Within HSE06 at r²SCAN's lattice, a vacancy of Si next to interstitial H in zinc-blende SiGe (F-43m) (an ordered alloy, charge 0, Cs symmetry) is found to have a H–Ge bond length at the defect (64-site supercell, single k-point) of 1.541 angstrom.